crystal; system; theory; remark; result
thermal ALD of Al3Ti on Al-terminated Al3Ti(110) from Ti(N(CH3)2)2Cl2, then AlH(CH3)2; doses: 10 Pa for 2 s then 100 Pa for 10 s, with 5 s purges; a mean-field microkinetic model on optB88-vdW//rev-vdW-DF2 (worse than guessing on published processes); "this model missed its lab check; growth from the precursor alone may be false; the model has no sink for the precursor's carbon, so any that stays limits growth; saturation is unsure, as dense layers rebuild the surface; the cycles deposit an excess of the co-reactant's metal, off the film's composition, with solid AlN favoured; the co-reactant alone keeps depositing its own metal"; "net Al growth per cycle at 200 °C 20000 atoms/nm²; net Ti growth per cycle at 200 °C 2.1 atoms/nm²"
Ta(CH3O)5/Al(CH3)3 thermal ALD of Al3Ta (Ta(CH3O)5 dosed first) on Al-terminated Al3Ta(110); doses: 10 Pa for 2 s then 100 Pa for 10 s, with 5 s purges; a mean-field microkinetic model on RPBE//rev-vdW-DF2 (worse than guessing on published processes); "this model missed its lab check; the model has no sink for the precursor's carbon, so any that stays limits growth; saturation is unsure, as dense layers rebuild the surface; no growth of Al3Ta, with solid Al2O3 favoured; that may be false, as this functional puts deposition too far uphill; not yet steady"; "net Al growth per cycle at 200 °C 0.0087 atoms/nm²; net Ta growth per cycle at 200 °C 0.041 atoms/nm²"
thermal ALD of RhAl on Al/Rh-terminated RhAl(110) from Rh(CH2CHCH2)(CO)2, then Al(CH3)2Cl, then H2; doses: 10 Pa for 2 s then 100 Pa for 10 s then 100 Pa for 10 s, with 5 s purges; a mean-field microkinetic model on rev-vdW-DF2 (worse than guessing on published processes); "this model missed its lab check; the model has no sink for the precursor's carbon, so any that stays limits growth; self-limited growth"; "net Al growth per cycle at 200 °C 4.5 atoms/nm²; net Rh growth per cycle at 200 °C 4.4 atoms/nm²; net Al growth per cycle at 400 °C 5.9 atoms/nm²; net Rh growth per cycle at 400 °C 5.1 atoms/nm²"
thermal ALD of Al3Sc on Al/Sc-terminated Al3Sc(111) from Sc(Me-amd)Cp2, then AlH(CH3)2; doses: 10 Pa for 2 s then 100 Pa for 10 s, with 5 s purges, Me-amd: N,N'-dimethylacetamidinate; a mean-field microkinetic model on RPBE//rev-vdW-DF2 (worse than guessing on published processes); "this model missed its lab check; the model has no sink for the precursor's carbon, so any that stays limits growth; the cycles deposit an excess of the co-reactant's metal, with solid C favoured; the co-reactant alone keeps depositing its own metal"; "net Al growth per cycle at 200 °C 11 atoms/nm²; net Sc growth per cycle at 200 °C 0.00 atoms/nm²; net Al growth per cycle at 300 °C 1000 atoms/nm²; net Sc growth per cycle at 300 °C 0.00 atoms/nm²; net Al growth per cycle at 400 °C 4000 atoms/nm²; net Sc growth per cycle at 400 °C 0.00 atoms/nm²"
thermal ALD of CuAl2 on Al-terminated θ-CuAl2(001) from [CuI]3, then Al(CH3)3; doses: 10 Pa for 2 s then 100 Pa for 10 s, with 5 s purges; a mean-field microkinetic model on rev-vdW-DF2 (worse than guessing on published processes); "this model missed its lab check; growth from the precursor alone may be false; saturation is unsure, as dense layers rebuild the surface; no growth of CuAl2; that may be false, as this functional puts deposition too far uphill; growth may be false, as a reactant would probably just condense"; "net Al growth per cycle at 100 °C 0.00 atoms/nm²; net Cu growth per cycle at 100 °C 0.10 atoms/nm²"
thermal ALD of RuAl on Al-terminated RuAl(100) using RuF5, AlCl3 and H2 in sequence; doses: 10 Pa for 2 s then 100 Pa for 10 s then 100 Pa for 10 s, with 5 s purges; a mean-field microkinetic model on rev-vdW-DF2 (worse than guessing on published processes); "this model missed its lab check; saturation is unsure, as dense layers rebuild the surface; by-products leave only because the model's crowding weakens their binding; self-limited growth, off the film's composition"; "net Al growth per cycle at 400 °C 0.00 atoms/nm²; net Ru growth per cycle at 400 °C 0.28 atoms/nm²"
thermal ALD of CoAl on Al/Co-terminated CoAl(110) from CoCl2, then Al(CH3)3, then H2; doses: 10 Pa for 2 s then 100 Pa for 10 s then 100 Pa for 10 s, with 5 s purges; a mean-field microkinetic model on rev-vdW-DF2 (worse than guessing on published processes); "this model missed its lab check; growth from the precursor alone may be false; self-limited growth, off the film's composition, with solid C favoured; growth may be false, as a reactant would probably just condense"; "net Al growth per cycle at 200 °C 3.0 atoms/nm²; net Co growth per cycle at 200 °C 9.3 atoms/nm²"
thermal ALD of IrAl on Al/Ir-terminated IrAl(110) from Ir(acac)(CO)2, then Al(CH3CH(CH2)CH3)3; doses: 10 Pa for 2 s then 100 Pa for 10 s, with 5 s purges, acac: acetylacetonate; a mean-field microkinetic model on optB88-vdW//rev-vdW-DF2 (worse than guessing on published processes); "this model missed its lab check; growth from the precursor alone may be false; the model has no sink for the precursor's carbon, so any that stays limits growth; no growth of IrAl, with solid C favoured; that may be false, as this functional puts deposition too far uphill; not yet steady"; "net Al growth per cycle at 100 °C 0.00 atoms/nm²; net Ir growth per cycle at 100 °C 0.024 atoms/nm²; net Al growth per cycle at 200 °C 0.016 atoms/nm²; net Ir growth per cycle at 200 °C 0.00 atoms/nm²"
Ti(C6H6)2/purge/Al(CH3)3/purge thermal ALD cycle for TiAl on γ-TiAl(110) (Al-terminated); doses: 10 Pa for 2 s then 100 Pa for 10 s, with 5 s purges; a mean-field microkinetic model on rev-vdW-DF2 (worse than guessing on published processes); "this model missed its lab check; the model has no sink for the precursor's carbon, so any that stays limits growth; saturation is unsure, as dense layers rebuild the surface; the cycles deposit an excess of the co-reactant's metal, with solid C favoured; the co-reactant alone keeps depositing its own metal"; "net Al growth per cycle at 400 °C 2.8 atoms/nm²; net Ti growth per cycle at 400 °C 0.00 atoms/nm²"
thermal ALD of NiAl on Al/Ni-terminated NiAl(110) from Ni(CH2CHCH2)2, then AlH(CH3)2; doses: 10 Pa for 2 s then 100 Pa for 10 s, with 5 s purges; a mean-field microkinetic model on r2SCAN+rVV10//rev-vdW-DF2 (worse than guessing on published processes); "this model missed its lab check; growth from the precursor alone may be false; the model has no sink for the precursor's carbon, so any that stays limits growth; saturation is unsure, as dense layers rebuild the surface; no growth of NiAl, with solid C favoured; that may be false, as this functional puts deposition too far uphill; not yet steady"; "net Al growth per cycle at 100 °C 0.00 atoms/nm²; net Ni growth per cycle at 100 °C 0.0070 atoms/nm²"